Calculated properties

At the MACE-MPA-0+D3(BJ) (machine-learned potential) level, Cu3 O2 Tl1 (space group P2, monoclinic) (remark: without LO-TO splitting) shows a top zone-centre optical mode of 651 cm-1.
At the PET-OMAD-S (machine-learned potential) level, C4 Si2 Ta1 W1 (space group P3m1, trigonal) (remark: without LO-TO splitting) shows a top zone-centre optical mode of 768 cm-1.
According to DFT-PBEsol, Ca2 O10 Si1 Sn1 Ti2 (space group C2, monoclinic) (remark: without LO-TO splitting) has a top zone-centre optical mode of 910 cm-1.
At the DFT (r2SCAN) level, Si7 Sn1 (space group R3m, rhombohedral) (remark: without LO-TO splitting) shows a top zone-centre optical mode of 501 cm-1.
According to hybrid DFT (HSE06), MgCd4O5 (space group I-4) (-1.5% uniaxial strain along [001]) (remark: without LO-TO splitting) has a top zone-centre optical mode of 509 cm-1.
At the PET-OMat-S (machine-learned potential) level, Ag1 Pd2 Sn1 (space group P4mm, tetragonal) (remark: without LO-TO splitting) shows a top zone-centre optical mode of 178 cm-1.
At the DFT (LDA) level, Ga2 Mg1 N4 Sn1 (space group Pmm2, orthorhombic) (remark: without LO-TO splitting) shows a top zone-centre optical mode of 698 cm-1.
According to PET-OMat-S (machine-learned potential), Ag1 Eu1 F1 Se1 (space group P4/nmm, tetragonal) (+2% uniaxial strain parallel to [110]) (remark: without LO-TO splitting) has a top zone-centre optical mode of 259 cm-1.
According to DFT (r2SCAN), Cs1 F1 H1 (space group C2/m, monoclinic) (+1.5% uniaxial strain parallel to [100]) (remark: without LO-TO splitting) has a top zone-centre optical mode of 4233 cm-1.
According to DFT (r2SCAN), O6 Sc1 Y3 (space group R-3, rhombohedral) (+2% uniaxial strain parallel to [11-20]) (remark: without LO-TO splitting) has a top zone-centre optical mode of 626 cm-1.
At the hybrid DFT (HSE06) level, Al1 Ba2 Cu1 (space group R3m, rhombohedral) (remark: without LO-TO splitting) shows a top zone-centre optical mode of 207 cm-1.
According to MACE-MPA-0 (machine-learned potential), BC8 Si (under uniaxial strain of +3% in the [001] direction, other dimensions fixed) (remark: without LO-TO splitting) has a top zone-centre optical mode of 324 cm-1. When unstrained Si (diamond, Fd-3m) is measured, the highest zone-centre phonon is 520.2 cm⁻¹ (single crystal, 298 K, Raman scattering).
At the hybrid DFT (HSE06) level, Cd1 O6 Si1 Y2 (space group R-3, rhombohedral) (remark: without LO-TO splitting) shows a top zone-centre optical mode of 743 cm-1.
According to hybrid DFT (HSE06), K2NiF4-type Ca2SiO4 (space group I4/mmm) (+1% biaxial strain in the (100) plane) (remark: without LO-TO splitting) has a top zone-centre optical mode of 761 cm-1.
At the PET-OMat-S (machine-learned potential) level, Cl6 Cs1 La1 Na2 (space group R3, rhombohedral) (remark: without LO-TO splitting) shows a top zone-centre optical mode of 241 cm-1.
At the DFT-PBEsol level, Cd2AsBr (space group I-42d) (remark: without LO-TO splitting) shows a top zone-centre optical mode of 245 cm-1.
According to DFT (r2SCAN), cubic double perovskite Sr2MnTeO6 (remark: not the ground state; without LO-TO splitting) has a top zone-centre optical mode of 711 cm-1.
At the r²SCAN+D3(BJ) level, C5H3ClN2O2 (space group P1, triclinic) (at 4 gigapascals) (remark: without LO-TO splitting) shows a top zone-centre optical mode of 3256 cm-1.
According to r²SCAN+D3(BJ), Hf1 Sn1 Te6 Zr1 (space group P312, trigonal) (remark: without LO-TO splitting) has a top zone-centre optical mode of 191 cm-1.
According to DFT (LDA), S (space group P3221, trigonal) (-0.75% uniaxial strain parallel to [0001]) (remark: doubtful: it relaxed to a cell whose proportions differ from the given one's by over 8%; without LO-TO splitting) has a top zone-centre optical mode of 495 cm-1. In experiments on unstrained S (orthorhombic (rhombic), Fddd), the highest zone-centre phonon is 477 cm⁻¹ (100 K, Raman-active Ag internal mode, Raman scattering).
According to DFT-PBEsol, Hg2 Se1 Te2 Zn1 (space group Imm2, orthorhombic) (-2.4% uniaxial strain parallel to [100]) (remark: without LO-TO splitting) has a top zone-centre optical mode of 183 cm-1.
At the MACE-MPA-0 (machine-learned potential) level, Si2 Ta2 V1 Zr1 (space group Cm, monoclinic) (remark: without LO-TO splitting) shows a top zone-centre optical mode of 329 cm-1.
At the hybrid DFT (HSE06) level, As4 Ga4 In1 P1 (space group R3m, rhombohedral) (at 3 gigapascals) (remark: without LO-TO splitting) shows a top zone-centre optical mode of 380 cm-1.
According to vdW-DF-C09, K1 Po2 Sc1 (space group P63/mmc, hexagonal) (remark: without LO-TO splitting) has a top zone-centre optical mode of 228 cm-1.
According to DFT-PBEsol, Hg1 S1 Se1 Zn1 (space group Cc, monoclinic) (remark: without LO-TO splitting) has a top zone-centre optical mode of 308 cm-1.
According to DFT-PBEsol, Be3 Cd1 S3 Se1 (space group Pmm2, orthorhombic) (+1.5% uniaxial strain parallel to [100]) (remark: without LO-TO splitting) has a top zone-centre optical mode of 603 cm-1.
According to rVV10, PbPtS3Te (space group P3m1) (remark: without LO-TO splitting) has a top zone-centre optical mode of 303 cm-1.
At the EAM (force field) level, Au1 Ta4 (space group I4/m, tetragonal) ((110) in-plane biaxial strain of +1%) (remark: without LO-TO splitting) shows a top zone-centre optical mode of 148 cm-1.
According to DFT (r2SCAN), Ca1 Lu2 O4 (space group Fd-3m, cubic) (remark: without LO-TO splitting) has a top zone-centre optical mode of 590 cm-1.
At the MACE-MPA-0 (machine-learned potential) level, Cu1 Y4 Zn1 (space group P4/mmm, tetragonal) (remark: without LO-TO splitting) shows a top zone-centre optical mode of 135 cm-1.
At the PET-MAD-S 1.6 (machine-learned potential) level, La1 P1 Se1 Sr1 (space group R3m, rhombohedral) (remark: without LO-TO splitting) shows a top zone-centre optical mode of 236 cm-1.
According to MACE-MPA-0+D3(BJ) (machine-learned potential), B2 Ga5 In1 Sb8 (space group R3m, rhombohedral) (remark: without LO-TO splitting) has a top zone-centre optical mode of 486 cm-1.